First-principles data

Compound; Symmetry; System; Method; Remark; Result
TiN; Fm-3m; ordered alloy with Sc on 1 of 8 Ti sites, neutral Ti7ScN8 cell of symmetry Fm-3m, in tension along [100], other stresses relaxed; RPBE; "not checked against measurements; earlier instabilities weren't tested; the pure host has one before its peak"; "ideal tensile strength (ITS, first local maximum in true stress) 27.5 GPa; engineering tensile strain at peak stress 13.7 %; change in ideal tensile strength relative to the pure host -2.9 %"
the reaction Zn(C2H5)2* → Zn(C2H5)* + C2H5* on Rh(111) precovered with 5.0 C2H5 per nm²; -; 1.01 nm² cell; harmonic transition-state theory on rev-vdW-DF2; "this method missed its lab check on clean surfaces' barriers; an adsorbed state may be short-lived; only a state on top of the layer, and a chemisorbed one may have been missed; the saddle has no imaginary mode on a rigid slab; getting through the layer probably has a higher barrier; the saddle is mainly another motion than the bond's breaking; may be too fast, as any rise to the separated fragments isn't counted"; "log10 of the forward rate coefficient in s⁻¹ at 200 °C 9.8; log10 of the forward rate coefficient in s⁻¹ at 300 °C 10.0; log10 of the forward rate coefficient in s⁻¹ at 400 °C 10.2"
gas-phase dissociation WO2(NEt2)2⁻ → WO(NEt2)2⁻ + O; -; -; ωB97M-V//ωB97X-D3(BJ); not checked against measurements; dissociation energy at 0 K 7.36 eV
RhSi; Pnma; Zn on Rh's site; RPBE on r2SCAN geometries; not checked against measurements; Zn impurity formation energy, referenced to bulk Zn and bulk Rh 1.98 eV